Calculated properties

4H-SiC in P63mc, Ca-on-Si substitution (Ca_Si), 4H polytype, charge -1, spin 1/2, on the quasi-cubic site of Si, about Cs symmetry, nucleus: Si with 4 C at 1.87 to 1.89 Å, 3.21 Å from the atom with the most spin by r2SCAN on HSE06 geometries -> integrated spin magnetization in the atom's Voronoi volume 0.000 electrons
monoclinic HfO2 in P21/c, F on O's site next to Sr on Hf's site, charge 0, spin 1/2, on the O site with 3 Hf at a mean 2.08 Å, about C1 symmetry, nucleus: Hf with 7 O at 1.97 to 2.32 Å, 2.1 Å from the atom with the most spin by DD-PBE0 on HSE06 geometries (remark: this charge is never the stable one) -> integrated spin magnetization in the atom's Voronoi volume -0.012 electrons